Simulation summary

Q: What does HSE06 on r2SCAN geometries give for an In atom (bonded to 5 O; 3.33 Å from the defect) at interstitial H (charge +1; as a hydroxyl; nearest metals Ga at 2.4 Å, In at 2.6 Å, Zn at 2.9 Å, In at 3.1 Å and In at 3.2 Å) in a-InGaZnO (In:Ga:Zn = 5:1:6) (remark: such values missed their lab check, which had only other elements; a learned potential made the glass; the sign means little, as η is near 1)?
A: The quadrupole coupling C_Q of ¹¹⁵In is 188 MHz.

Q: What does r2SCAN+rVV10 give for a free-standing (110) film of 8 cation layers cut from cubic (fluorite, Fm-3m) CeO2 (with 2 HCl taken up on each face per 42 Å² cell) (remark: not checked against measurements; sensitive to the arrangement of H)?
A: The mean bond length of H2O bound to 1 cation (at the face with the higher vacuum level) is 2.50 Å and the mean Bader charge of H2O bound to 1 cation (at the face with the higher vacuum level) is 0.02 e.

Task: estimate the r²SCAN result for an O atom (bonded to 1 In, 1 Ga and 2 Zn; 2.72 Å from the defect) at interstitial H (charge -1; as H on metal; nearest metals Zn at 1.7 Å, Ga at 2.0 Å, Zn at 2.0 Å, Ga at 3.1 Å and Zn at 3.2 Å) in a-InGaZnO (In:Ga:Zn = 2:1:2) (remark: such values missed their lab check; a learned potential made the glass; usually not the lowest form at this charge).
Answer: quadrupole coupling C_Q of ¹⁷O -2.70 MHz and field-gradient asymmetry η 0.24

Task: estimate the r2SCAN + Kubo-Greenwood on PBEsol geometries result for randomly placed Zn atoms on W sites in W in Im-3m (3.0 per 100 lattice sites, atoms at rest, averaged over directions) (remark: spin-orbit coupling, which is left out, would probably raise it).
Answer: residual resistivity 25.8 μΩ cm and residual resistivity per defect concentration 8.6 μΩ cm per % of sites

Task: estimate the PBEsol on rescaled r2SCAN geometries result for a single F atom inserted into amorphous Ta<sub>75</sub>Si<sub>25</sub> (mean across simulation boxes, uncorrected for zero-point motion) (remark: not checked against measurements; a most stable site has a host atom moved to another place, and a lower one may have been missed; for H in metallic glasses such barriers are mostly above the measured ones; a learned potential made the glass).
Answer: activation energy of diffusion 1.53 eV

Q: What does rev-vdW-DF2 give for Al(C2H5)3 adsorbed on Al-terminated RuAl(100) precovered with 2.5 Me-amd per nm² (1.61 nm² cell, Me-amd: N,N'-dimethylacetamidinate)?
A: The shortest bond from adsorbate Al to surface Al is 2.60 Å, the shortest bond from adsorbate Al to surface Ru is 2.69 Å, the shortest bond from adsorbate C to surface Al is 2.26 Å, the longest Al-C bond length within the adsorbate is 2.18 Å and the longest C-C bond length within the adsorbate is 1.54 Å.

Q: What does r2SCAN on HSE06 geometries give for Ga-site Zn paired with an O vacancy defect in monoclinic Ga<sub>2</sub>O<sub>3</sub> (charge 0, spin 1/2, on the O site with 3 Ga at a mean 1.91 Å and the Ga site with 6 O at a mean 2.00 Å, about C1 symmetry, nucleus: O with 4 Ga at 1.88 to 2.07 Å, 1.88 Å from the atom with the most spin) (remark: this charge is never the stable one)?
A: The quadrupole coupling eQVzz/h of ¹⁷O is -2.44 MHz and the net spin on the atom (in its Voronoi cell) is 0.040 electrons.

Q: What does HSE06 give for an O vacancy with added F near the Al<sub>2</sub>O<sub>3</sub>/GaN(0001) interface (GaN(000-1)/a-Al<sub>2</sub>O<sub>3</sub>, N face, interface 2, distance 1.1 Å into a-Al<sub>2</sub>O<sub>3</sub>) (remark: one site in one model; the defect moves or rebonds away from this site; not checked against measurements)?
A: The binding energy (positive if bound) relative to interstitial F 5.2 Å into the amorphous Al2O3 (Fermi level at mid-gap of GaN) is 3.11 eV and the binding energy (positive if bound) relative to interstitial F 5.2 Å into the amorphous Al2O3 (Fermi level at the CBM of GaN) is -0.10 eV.

Task: estimate the HSE06-D3(BJ)//r2SCAN+rVV10 result for the etch step CHF3(g) → CF2 (near the surface, with no covalent bond to it) + F (on 1 Al) + H (on 1 N) (CHF3 breaking its C-F bond) on pristine AlN(10-10) (0.93 nm² surface cell) (remark: other bonds change too).
Answer: theoretical gap of the thin slab with its surface states (at the transition state) 3.92 eV

Task: estimate the result of a mean-field microkinetic model on RPBE//rev-vdW-DF2 (worse than guessing on published processes) for three-reactant thermal ALD of nickel on the Ni(111) facet, with a NiCl<sub>2</sub> dose, then a NH<sub>3</sub> dose, then a H<sub>2</sub> dose (doses: 10 Pa for 2 s then 100 Pa for 10 s then 100 Pa for 10 s, with 5 s purges) (remark: this model missed its lab check; depends on steps whose barriers are unknown; growth may be false or begin too cold, as the functionals may put it too far downhill).
Answer: lowest temperature of the ALD window (scanned from 50 to 400 °C) 50 °C and highest temperature of the ALD window (scanned from 50 to 400 °C) 400 °C

Q: What does BEEF-vdW on rescaled rev-vdW-DF2 geometries give for N diffusion toward the bulk at the Ti(0001) surface (N coverage 1.9 atoms/nm², from the most stable surface site to the most stable subsurface site up to 2.15 Å deep) (remark: the same calculation in rev-vdW-DF2 missed its lab check; magnetic, but relaxed without spin)?
A: The overall barrier (without zero-point energy) is 0.66 eV.

Task: estimate the DD-RSH-CAM result for Bi on P's site in zinc-blende GaP in F-43m (remark: spin-orbit coupling matters here, and is left out).
Answer: transition level above valence band (+1/0) 0.24 eV and transition level below conduction band (+1/0) 2.07 eV
When GaP (F-43m) is measured, the defect level above the valence band is 0.05 eV (for Bi, isoelectronic donor, Bi on P site).